Calculated properties

Task: estimate the r2SCAN result for a (010)-oriented Mo2CoB2 surface in Immm (spin-restricted).
Answer: surface energy σ 3.42 J/m2

Task: estimate the r2SCAN result for CoRu7 in P-6m2.
Answer: magnetic moment 0.00 Bohr magnetons per atom